Simulation summary

orthorhombic SnTa8 in Immm, orthorhombic by DFT (r2SCAN) => mass per unit volume 15.67 g/cm³, energy relative to competing phases 58 meV/atom, E_coh per atom 7.45 eV per atom, electronic DOS g(E_F) 0.89 per eV per atom
CuInSnSe4 in I-4 by DFT (r2SCAN) => mass per unit volume 5.37 g/cm³, energy relative to competing phases 6 meV/atom, E_coh per atom 3.31 eV per atom; vs observed: CuInSnSe4 (tetragonal): density 5.58 g/cm³ (calculated from X-ray cell)
orthorhombic InBa2 in Pnma, orthorhombic by DFT (r2SCAN) => mass per unit volume 4.83 g/cm³, energy relative to competing phases 10 meV/atom, E_coh per atom 2.59 eV per atom, electronic DOS g(E_F) 1.27 per eV per atom
tetragonal K2SiTe5 in I4/mcm, tetragonal by DFT (r2SCAN) => mass per unit volume 4.43 g/cm³, energy relative to competing phases 16 meV/atom, E_coh per atom 2.82 eV per atom
trigonal BiK3As6Se12 in P-3, trigonal by DFT (r2SCAN) => mass per unit volume 4.32 g/cm³, energy relative to competing phases -16 meV/atom, E_coh per atom 2.89 eV per atom
tetragonal Al2Co5Tc in I4/mmm, tetragonal by DFT (r2SCAN) => mass per unit volume 7.82 g/cm³, energy relative to competing phases 108 meV/atom, E_coh per atom 4.81 eV per atom, electronic DOS g(E_F) 0.43 per eV per atom
rhombohedral zirconium nitride bromide in R-3m, rhombohedral by optB86b-vdW => mass per unit volume 5.47 g/cm³, energy relative to competing phases -177 meV/atom
monoclinic GaZnAgTe3 in Cc, monoclinic by r2SCAN+rVV10 => mass per unit volume 5.87 g/cm³, energy relative to competing phases 17 meV/atom, E_coh per atom 2.93 eV per atom
CeSn3 in Pm-3m by DFT (r2SCAN) => mass per unit volume 7.75 g/cm³, energy relative to competing phases -7 meV/atom, E_coh per atom 3.97 eV per atom, electronic DOS g(E_F) 0.76 per eV per atom
cubic GaGe26Te27 in Fm-3m, cubic by HSEsol => mass per unit volume 6.43 g/cm³, energy relative to competing phases 39 meV/atom
tetragonal Cd4TeSe2S in I-42m, tetragonal by r2SCAN+rVV10 => mass per unit volume 5.51 g/cm³, energy relative to competing phases 11 meV/atom, E_coh per atom 2.72 eV per atom
tetragonal Ga5CoU in P4/mmm, tetragonal by DFT (r2SCAN) => mass per unit volume 8.93 g/cm³, energy relative to competing phases -27 meV/atom, E_coh per atom 3.86 eV per atom, electronic DOS g(E_F) 0.46 per eV per atom; vs observed: density 8.88 g/cm³ (HoGa5Co type, single crystal, X-ray density, X-ray diffraction)
NiSeO3 in Pnma by r2SCAN+U => mass per unit volume 5.59 g/cm³, energy relative to competing phases 17 meV/atom
La2Cu5Ga3 in P4mm by DFT (r2SCAN) => mass per unit volume 7.40 g/cm³, energy relative to competing phases 46 meV/atom, E_coh per atom 3.96 eV per atom, electronic DOS g(E_F) 0.50 per eV per atom
rhombohedral Fe4CoZnO8 in R3m, rhombohedral by DFT (r2SCAN) => mass per unit volume 5.36 g/cm³, energy relative to competing phases 19 meV/atom, E_coh per atom 4.99 eV per atom
cubic Ti3HfCN3 in Pm-3m, cubic by DFT (r2SCAN) => mass per unit volume 7.62 g/cm³, energy relative to competing phases 39 meV/atom, E_coh per atom 7.01 eV per atom, electronic DOS g(E_F) 0.36 per eV per atom
Mg3Hg12VSe16 in R3m by r2SCAN+rVV10 => mass per unit volume 6.99 g/cm³, energy relative to competing phases 70 meV/atom, E_coh per atom 2.42 eV per atom, electronic DOS g(E_F) 0.07 per eV per atom
tetragonal YLa4Si2B8 in P4/mbm, tetragonal by DFT (r2SCAN) => mass per unit volume 5.36 g/cm³, energy relative to competing phases 34 meV/atom, E_coh per atom 5.89 eV per atom, electronic DOS g(E_F) 0.36 per eV per atom
orthorhombic InMg2AgS4 in Cmmm, orthorhombic by r2SCAN+rVV10 => mass per unit volume 4.44 g/cm³, energy relative to competing phases 28 meV/atom, E_coh per atom 3.82 eV per atom
Zr2Co2Al in Immm by DFT (r2SCAN) => mass per unit volume 6.84 g/cm³, energy relative to competing phases 68 meV/atom, E_coh per atom 5.26 eV per atom, electronic DOS g(E_F) 0.62 per eV per atom
Sc5As4S in Immm by DFT (r2SCAN) => mass per unit volume 4.63 g/cm³, energy relative to competing phases 3 meV/atom, E_coh per atom 5.18 eV per atom, electronic DOS g(E_F) 0.20 per eV per atom
rhombohedral Fe9Nb2Tm in R-3m, rhombohedral by DFT (r2SCAN) => mass per unit volume 8.56 g/cm³, energy relative to competing phases 6 meV/atom, electronic DOS g(E_F) 0.57 per eV per atom
monoclinic Zr8C2O in C2/m, monoclinic by r2SCAN+rVV10 => mass per unit volume 6.45 g/cm³, energy relative to competing phases 64 meV/atom, E_coh per atom 6.92 eV per atom, electronic DOS g(E_F) 0.48 per eV per atom
Hf2S3 in C2/m by r2SCAN+rVV10 => mass per unit volume 7.72 g/cm³, energy relative to competing phases 5 meV/atom, E_coh per atom 6.31 eV per atom, electronic DOS g(E_F) 0.39 per eV per atom
orthorhombic AlSiP3 in Pnma, orthorhombic by DFT (r2SCAN) => mass per unit volume 2.77 g/cm³, energy relative to competing phases 13 meV/atom, E_coh per atom 4.07 eV per atom
tetragonal Al20Co4O in P-42m, tetragonal, non-spin-polarized by DFT (r2SCAN) => mass per unit volume 3.49 g/cm³, E_coh per atom 4.13 eV per atom, electronic DOS g(E_F) 0.19 per eV per atom
monoclinic ScSr2SbO6 in P2_1/c, monoclinic by DFT (r2SCAN) => mass per unit volume 5.58 g/cm³, energy relative to competing phases -94 meV/atom, E_coh per atom 5.69 eV per atom; vs observed: ScSr2SbO6 (tetragonal): density 5.49 g/cm³
monoclinic Ta15Sr15BO45 in C2/m, monoclinic, non-spin-polarized by DFT (r2SCAN) => mass per unit volume 8.09 g/cm³, E_coh per atom 6.74 eV per atom, electronic DOS g(E_F) 0.221 per eV per atom
triclinic barium hexatitanate in P-1, triclinic by DFT (r2SCAN) => mass per unit volume 3.93 g/cm³, energy relative to competing phases 25 meV/atom, E_coh per atom 6.69 eV per atom
tetragonal silicon(IV) oxide in I-42d, tetragonal by DFT (r2SCAN) => mass per unit volume 2.23 g/cm³, energy relative to competing phases 6 meV/atom, E_coh per atom 6.47 eV per atom; vs observed: SiO2 (amorphous): density 2.27 g/cm³ (300 K); SiO2 (α): cohesive energy 1851 kJ/mol (0 K, from formation enthalpies)
triclinic IrZr8Y7N16 in P-1, triclinic by DFT (r2SCAN) => mass per unit volume 7.04 g/cm³, E_coh per atom 6.72 eV per atom, electronic DOS g(E_F) 0.272 per eV per atom
monoclinic Mo2Nb2C3 in C2/m, monoclinic by DFT (r2SCAN) => mass per unit volume 8.10 g/cm³, energy relative to competing phases 41 meV/atom, E_coh per atom 7.10 eV per atom, electronic DOS g(E_F) 0.47 per eV per atom